{"compound": "Sn3Ir2RhZr3", "space_group": "No. 190", "method": "r2SCAN", "net moment [μB per atom]": 0.00}
{"compound": "cesium tetraiodocadmate", "space_group": "No. 121", "method": "r2SCAN+rVV10", "net moment [μB per atom]": 0.00}
{"compound": "Co3Mn2VAs3", "space_group": "No. 59", "method": "r2SCAN", "net moment [μB per atom]": 0.00}
{"compound": "RbSrTiNbO6", "space_group": "Pmn21", "method": "r2SCAN", "net moment [μB per atom]": 0.00}
{"compound": "Cu2UKP2", "space_group": "No. 164", "method": "PBE", "net moment [μB per atom]": 0.00}
{"compound": "TaTlF6", "space_group": "No. 225", "method": "HSE06", "net moment [μB per atom]": 0.00}
{"compound": "chalcopyrite GaInP2", "method": "r2SCAN+rVV10", "net moment [μB per atom]": 0.00}
{"compound": "MnSbF8", "space_group": "Cc", "method": "r2SCAN+U+rVV10", "net moment [μB per atom]": 0.00}
{"compound": "Sn2CaSr3", "space_group": "No. 132", "method": "r2SCAN", "net moment [μB per atom]": 0.00}
{"compound": "ZnCs3Br5", "space_group": "No. 140", "method": "r2SCAN+rVV10", "net moment [μB per atom]": 0.00}
{"compound": "OsCaBH", "space_group": "No. 129", "method": "r2SCAN", "net moment [μB per atom]": 0.00}
{"compound": "Fe4CaNaP4", "space_group": "No. 123", "method": "r2SCAN+rVV10", "net moment [μB per atom]": 0.00}
{"compound": "BeGeF4", "space_group": "No. 11", "method": "r2SCAN", "net moment [μB per atom]": 0.00}
{"compound": "RbBiO3", "space_group": "Pm-3m", "method": "r2SCAN", "net moment [μB per atom]": 0.00}
{"compound": "Pt3Ni3Fe2", "space_group": "No. 166", "method": "r2SCAN", "net moment [μB per atom]": 1.27}
{"compound": "Be4Ni3", "space_group": "No. 136", "method": "r2SCAN", "net moment [μB per atom]": 0.00}
{"compound": "SnZrRu2", "space_group": "No. 225", "method": "PBE", "net moment [μB per atom]": 0.00}
{"compound": "chromium arsenate", "space_group": "No. 109", "method": "PBE+U", "net moment [μB per atom]": 0.00}
{"compound": "FeNaK3Cl6", "space_group": "No. 11", "method": "r2SCAN+U+rVV10", "remark": "the magnetic order is undecided", "net moment [μB per atom]": 0.36}
{"compound": "MoVTi2C4", "space_group": "No. 139", "method": "r2SCAN", "net moment [μB per atom]": 0.00}
{"compound": "Cr3ScMg2Se8", "space_group": "No. 166", "method": "r2SCAN", "net moment [μB per atom]": 0.00}
{"compound": "Ti9N", "space_group": "No. 164", "method": "r2SCAN", "net moment [μB per atom]": 0.02}
{"compound": "BiClF8", "space_group": "No. 13", "method": "r2SCAN+D4", "net moment [μB per atom]": 0.00}
{"compound": "BiNiCe", "space_group": "No. 216", "method": "r2SCAN", "remark": "the magnetic order is undecided", "net moment [μB per atom]": 0.33}
{"compound": "TeSeO3", "space_group": "No. 62", "method": "r2SCAN", "net moment [μB per atom]": 0.00}
{"compound": "BiRhLa", "space_group": "No. 216", "method": "r2SCAN", "net moment [μB per atom]": 0.12}
{"compound": "Hf2SeS3", "space_group": "No. 156", "method": "LDA", "net moment [μB per atom]": 0.00}
{"compound": "Zn2Hg2OF6", "space_group": "No. 227", "method": "r2SCAN", "net moment [μB per atom]": 0.00}
{"compound": "tricalcium tungstate", "space_group": "No. 163", "method": "r2SCAN+U", "net moment [μB per atom]": 0.00}
{"compound": "Th2Se3S", "space_group": "No. 11", "method": "r2SCAN+rVV10", "net moment [μB per atom]": 0.00}
{"compound": "calcium tungstate", "space_group": "No. 13", "method": "r2SCAN+U", "net moment [μB per atom]": 0.00}
{"compound": "Ir2MnHf", "space_group": "No. 225", "method": "PBE", "net moment [μB per atom]": 1.22}